formula	space group	system	theory	remark	result
B- and P-doped silica glass with B:P:Si = 3:2:14 (simulated as Si$_{28}$B$_{6}$P$_{4}$O$_{75}$)	-	reaction P-O + CH3OH → P-OCH3 + H-O of one molecule with one P-O bond, at one 1.59 Å bond picked as typical, with the attacked P bonded to 4 O, and the leaving O to 1 P and 1 Si at an angle of 129° to the bond	transition-state theory on r2SCAN+rVV10	not checked against measurements; the glass is a bond-switching model; other bonds change too; the highest of 3 saddles; the H passes by way of another atom; a higher saddle may lie on the way; no tunnelling or back reaction	log10 of the prefactor in s⁻¹ (including the zero-point term, 25 °C) 12.9; log10 of the prefactor in s⁻¹ (including the zero-point term, 400 °C) 12.3; log10 of the prefactor in s⁻¹ (including the zero-point term, 900 °C) 12.1
adsorbate-free amorphous Al$_{2}$O$_{3}$	-	etch step NF3(g) → 2 F (each on 1 Al) + NF (on 2 Al and 2 O), with the surface's Al-O formed, and Al-O parted (NF3 breaking its N-F bond), 1.11 nm² cell	RPBE//r2SCAN+rVV10	not checked against measurements; one patch of a glass that a learned potential made	activation barrier (from the adsorbed state) 0.00 eV; transition-state energy (relative to the separated reactants) 0.02 eV; reverse barrier 3.27 eV
a-InGaZnO$_{4}$ (cooling rate 3 K/ps)	-	In atom (bonded to 6 O at 2.12 to 2.30 Å), defect-free, quenched sample 6	r2SCAN meta-GGA	such values missed their lab check, which had only other elements; a learned potential made the glass	quadrupole coupling C_Q of ¹¹⁵In -118 MHz; field-gradient asymmetry η 0.30
Si2N2O	Cmc21	P on Si's site next to P on Si's site, charge +1, spin 1/2, about C1 symmetry, nucleus: N with 1 P at 1.66 Å and 2 Si at 1.75 to 1.76 Å, 4.69 Å from the atom with the most spin	HSE06 hybrid DFT	this charge is never the stable one	net p spin on the atom (in its PAW sphere) 0.015 electrons
gas-phase reaction MoCl4(NCMe)2 → MoCl3(NCMe)2 + Cl	-	NCMe: acetonitrile	a collision-limit estimate on ωB97M(2)//PBE0-D3(BJ)	not checked against measurements; a ground state's spin is unsure	log10 of an upper bound on the high-pressure rate constant in s⁻¹ (200 °C) -13.7; log10 of an upper bound on the high-pressure rate constant in s⁻¹ (300 °C) -8.3; log10 of an upper bound on the high-pressure rate constant in s⁻¹ (400 °C) -4.5
monoclinic zirconium oxide	-	pair made of a substitutional niobium impurity at the zirconium site and an oxygen monovacancy, in its lowest form at each charge	r2SCAN meta-GGA	the supercell may bias an open shell's anisotropy; not checked against measurements	lowest principal value of the elastic dipole (positive if it expands the crystal) (charge 0) -5.9 eV; middle principal value of the elastic dipole (positive if it expands the crystal) (charge 0) -3.7 eV; highest principal value of the elastic dipole (positive if it expands the crystal) (charge 0) -2.8 eV
nitrogen substituting for oxygen in amorphous gallium zinc oxide with Ga:Zn = 1:2	-	at an O site originally bonded to Ga at 1.85 Å, Zn at 2.01 Å, Zn at 2.01 Å, Zn at 2.10 Å	HSE06 hybrid DFT	a learned potential made the glass; not checked against measurements, and a related check on crystals missed; the RPA puts such levels lower in energy; one site in one model; may include the glass's own relaxation	transition level below conduction band (+1/-1) 1.60 eV
unsupported (01$\bar{1}$1) film of hexagonal (P-3m1) La$_{2}$O$_{3}$, 6 cation layers thick	-	indexed on a 3.9 × 3.9 × 6.1 Å cell, 2×1 cell, with 3 HF taken up on each face per 55 Å² cell	PBEsol on r2SCAN+rVV10 geometries	not checked against measurements; sensitive to the arrangement of H	magnitude of the difference between its faces' vacuum levels 0.01 eV
antipolar orthorhombic (Pbca) ZrO2 with Mg on 6.25% of the cation sites and Ta on 12.5% of the cation sites	-	stress-free, one quasi-random Zr26Ta4Mg2O64 cell	HSE06 on r2SCAN+rVV10 geometries	not checked against measurements	highest filled level relative to the polar Pca21 phase's (aligned at the anions) 0.07 eV; lowest empty level relative to the polar Pca21 phase's (aligned at the anions) -0.15 eV
Ge(100)-(2×1), with one H on each dimer atom	-	reaction Ge-H* + MgCp2 → Ge-C5H5* + MgH(C5H5) (ligand's swap with surface hydrogen), 1.28 nm² cell	HSE06-D3(BJ)//r2SCAN+rVV10	not checked against measurements	adsorption energy before reaction (negative if bound) -0.66 eV; reaction energy (from the separated reactants to the separated products) 1.17 eV; reaction energy (from the separated reactants to the separated products, at the best site found) 1.09 eV; reaction energy (from the separated reactants to the adsorbed products, before desorption) 0.57 eV; desorption energy of the gaseous product 0.59 eV
bare Ru(0001)	-	band of the rock of CH2 bonded to C and Zn (one mode per cell) at the reacting site before the step ZnEt* → Zn* + Et* (earlier: ZnEt2 dissociates at its bond to Et), 1.0 nm² cell	rev-vdW-DF2	not checked against measurements	infrared intensity (per cell, field normal to the surface) 0.0 km/mol
InAs (F-43m) with Al on 1.56% of the In sites (2.8×10²⁰ cm⁻³)	-	periodic array of neutral dopants, at the undoped r2SCAN+rVV10 lattice	r2SCAN meta-GGA	not checked against measurements	mean linear lattice strain if the cell were freed -0.115 %; linear lattice strain per dopant density -4.14 Å³; calculated change in the band gap from the dopants' lattice strain alone 0.019 eV
beta-gallia	-	pair made of a substitutional indium impurity at the gallium site and a substitutional zinc impurity at the gallium site, charge -1, on the Ga site with 6 O at 1.94 to 2.07 Å, atom: O with 2 Ga at 1.84 to 2.01 Å, 1 In at 2.12 Å and 1 Zn at 2.21 Å, 2.1 Å from the defect	HSE06 ΔSCF on r2SCAN geometries	such values missed their lab check	core-level O 1s binding-energy shift (relative to the same site in the perfect crystal) -0.79 eV; core-level O 1s binding-energy shift (relative to the mean over O's sites in the perfect crystal) -0.69 eV
reactant complex of the gas-phase reaction Ti(N(CH3)2)4 + cyclo[NHSiH2NHSiH2] → Ti(NHSiH2NHSiH2N(CH3)2)(N(CH3)2)3	-	singlet; second reactant: a molecular model of a silazane ring of two Si; surface modeled: silicon nitride	ωB97X-D3(BJ)	a structure keeps a stray imaginary mode	entropy at 298 K and 1 bar relative to the separated reactants -223.4 J/(mol K)
HfSiO4	I41/amd	Fe on Si's site	r2SCAN with HSE06 band edges	a further charge may be stable; a charge may not be stable; the carriers may be the host's own; this method missed its lab check	lowest stable charge -3 e
diamond cubic elemental silicon	Fd$\bar{3}$m	pair made of platinum on a lattice site and sulfur on a lattice site, net spin 1 μB at charge +1 and 2 μB at charge 0	HISS	the spin is unsure; such values missed their lab check	emission width at 0 K (electron capture at charge +1) 0.13 eV; emission width at 0 K (hole capture at charge 0) 0.13 eV
F-43m AlAs containing 6.8×10²⁰ cm⁻³ of S_As defects (3.12% of As sites)	-	periodic array of neutral dopants, at the undoped r2SCAN lattice, no spin-orbit coupling	TASK on r2SCAN geometries	not checked against measurements	number of free electrons per dopant 1
reaction of Ti(CH$_{3}$)Cl$_{3}$ with HI to form Ti(CH$_{3}$)Cl$_{2}$I and HCl in the gas phase	-	-	r2SCAN-D4//ωB97X-D3(BJ)	the same calculation in ωB97M-V missed its lab check on activation energies	activation enthalpy at 298 K (from separated reactants, singlet path) 43.3 kJ/mol
reconstructed clean C54-TiSi$_{2}$(001) after adsorption of 23.0 F per nm²	-	reaction 1/2 F2(g) → F(surface), 1.57 nm² cell	r2SCAN+rVV10	not checked against measurements; a rebuilt layer, which a real surface needn't reach; r2SCAN+rVV10's magnetism here may be an artefact	mean reaction energy (from zero up to this coverage) -4.32 eV; mean reaction energy (from 15.3 per nm² up to this coverage) -4.12 eV
clean ($\bar{1}$11) face of HfO$_{2}$ in the monoclinic phase	-	C atom (bonded to 3 H and N; C-N 1.44 Å; one of 7 alike) of intact adsorbed Sn(NMe2)4, coverage 0.76 per nm²	HSE06 ΔSCF on r2SCAN+rVV10 geometries	its lab check passed, but had no case like this	core-level C 1s binding energy (from the vacuum level of the adsorbate-free surface, calibrated to one measured line) 290.19 eV
Si₂Ge-back-bonded Ge dangling bond near the interface of SiO$_{2}$ with strain-free Si$_{0.5}$Ge$_{0.5}$(001)	-	0.9 Å into the Si0.5Ge0.5 from interface 1, total charge 0, reaction: Ge• + H2S → Ge-SH + H	r2SCAN+rVV10	one path at one site in one model; the released atom ends up bonded, not free; the top is that of the reactants' approach, before the bond breaks; not checked against measurements	forward barrier 0.66 eV; reverse barrier 0.36 eV
aqueous-phase scission of the indium–antimony bond in In(OH)$_{2}$(H$_{2}$O)-SbH$_{2}$ (a molecular model for InSb) by HBr	-	3 further explicit waters, etchant at 1 mol/L, its parts already together, a path on which the metal first binds the new group	ωB97M-V/SMD//B3LYP-D4	this method missed its lab check; the vibrations don't confirm a saddle; includes the metal's uptake of water; the metal may hold too few waters	electronic energy of the first transition state relative to the separated reactants (In-Br forms) -113.2 kJ/mol
Nb$_{4}$N$_{3}$	I4/mmm	substitutional germanium impurity at the nitrogen site, the lowest of the inequivalent sites, rich limits set by the pure elements or spontaneous vacancies, ignoring other compounds	optB86b-vdW on r2SCAN geometries	not checked against measurements	solution energy (Nb-rich, Ge from bulk Ge) 3.28 eV; solution energy (N-rich, Ge from bulk Ge) 5.96 eV
SiH$_{3}$N(CH$_{3}$)$_{2}$ adsorbate on Si-terminated Mo$_{3}$Si(110) bearing 7.4 Br atoms nm⁻²	-	1.35 nm² cell	r2SCAN+rVV10//rev-vdW-DF2	the same calculation in rev-vdW-DF2 missed its lab check on clean surfaces	adsorption energy (negative if bound) -0.45 eV
HCl* on SiCl-precovered Ni-terminated δ-Ni$_{2}$Si(100) (cell axes ordered b < a < c, 3.8 SiCl per nm²)	-	1.05 nm² cell	r2SCAN+rVV10//rev-vdW-DF2	the same calculation in rev-vdW-DF2 missed its lab check on clean surfaces	adsorption energy (negative if bound) -0.83 eV
nickel disilicide (NiSi$_{2}$)	Fm$\bar{3}$m	substitutional scandium impurity at the nickel site, rich limits set by the pure elements or spontaneous vacancies, ignoring other compounds	optB86b-vdW on r2SCAN geometries	not checked against measurements	solution energy (Ni-rich, Sc from bulk Sc) 2.79 eV; solution energy (Si-rich, Sc from bulk Sc) 1.81 eV
thermal ALD recipe for CoSi$_{2}$ on silicon-terminated CoSi$_{2}$(111) with Co(iPr-amd)2 dosed before SiH$_{3}$N(CH$_{3}$)$_{2}$	-	doses: 10 Pa for 2 s then 100 Pa for 10 s, with 5 s purges, iPr-amd: N,N'-diisopropylacetamidinate	a mean-field microkinetic model on r2SCAN+rVV10//rev-vdW-DF2 (worse than guessing on published processes)	this model missed its lab check; growth from the precursor alone may be false; the precursor already loosens a ligand as it lands; the model has no sink for the precursor's carbon, so any that stays limits growth; the precursor may be bound too weakly, as this method favours another spin; saturation is unsure, as dense layers rebuild the surface; unlimited, CVD-like growth from an endless supply of gas, with solid C favoured; not yet steady	net Co growth per cycle (400 °C) 0.28 atoms/nm²; net Si growth per cycle (400 °C) 0.55 atoms/nm²
Cl at the coincidence interface of Ru(0001) with N-terminated WC-type TaN(0001)	-	one solute atom per 1.01 nm², matched at 16:13 surface cells, rotated by 13.9°, TaN strained by 2.2% and 2.2%	r2SCAN meta-GGA	this method missed its lab check; an idealized interface, with no sites tried inside the TaN; the fracture surfaces are metastable	Rice-Wang change in the work of separation per solute atom (negative if embrittling) (solute on the Ru fracture surface) -4.05 eV; change in the work of separation per area (solute on the Ru fracture surface) -0.64 J/m²
alpha-cristobalite SiO$_{2}$ (101) surface carrying 4.9 × 10¹⁴ single silanols/cm²	-	band of the Hf-Cl stretch of Cl bonded to Hf (one mode per cell) at the reacting site after the step B-O-H* + HfCl4 → B-O-HfCl3* + HCl (earlier: BCl3 binds at O-H and loses Cl as HCl, then H2O replaces the grafted group's Cl with OH, releasing HCl (twice)), 1.6 nm² cell	DFT (PBEsol)	not checked against measurements; the product may have lower forms; less sure, as it couples to atoms that were held; rough, from few k-points	infrared intensity (per cell, summed over both in-plane directions) 68 km/mol
gas-phase ligand exchange Rh(C2H4)2(acac) + Si2H6 → RhH(C2H4)2 + CH3C(O)CHC(CH3)OSiH2SiH3	-	acac: acetylacetonate	ωB97X-D3(BJ)	-	Rh-O distance (reacting bond in the first reactant) 2.05 Å; Rh-O Mayer bond order (reacting bond in the first reactant) 0.72; Hirshfeld charge on the Rh in the first reactant 0.36 e; Si-H distance (reacting bond in the second reactant) 1.49 Å; Si-H Mayer bond order (reacting bond in the second reactant) 0.95; Hirshfeld charge on the Si at the reaction site in the second reactant 0.2 e
amorphous In-Ga-Zn-O (In:Ga:Zn = 2:3:1)	-	In atom (bonded to 5 O; 3.27 Å from the defect) at an O vacancy holding two H (charge +2; as one H on metal and a hydroxyl; the missing O was bonded to 2 In and 1 Ga; nearest metals Ga at 1.8 Å, In at 2.1 Å, In at 2.5 Å, Ga at 2.9 Å and Zn at 3.1 Å)	r2SCAN meta-GGA	such values missed their lab check, which had only other elements; a learned potential made the glass	quadrupole coupling C_Q of ¹¹⁵In 283 MHz; field-gradient asymmetry η 0.25
anion-doped polar o-Hf$_{0.5}$Zr$_{0.5}$O$_{2}$ with 3.12% of the anion sites occupied by N and 1.56% of the O sites vacant as charge compensation	-	(111) film at -2% biaxial strain, one quasi-random Hf16Zr16O61N2 cell, uniform polarization reversal with the polar and spacer layers swapping roles	HSE06 on r2SCAN+rVV10 geometries	-	calculated band gap (at the transition state) 4.30 eV